Simulation summary

crystal	symmetry	case	theory	DOS near EF (about ±0.2 eV) [states/eV per atom]	maximum local spin moment [μ_B]	expt.
FeTe	P6_3/mmc	in the unit cell of MnTe	DFT-PBEsol	1.829	3.062	unstrained FeTe (P4/nmm): ordered moment = 2 μB (for Fe, approximate, slightly off-stoichiometric)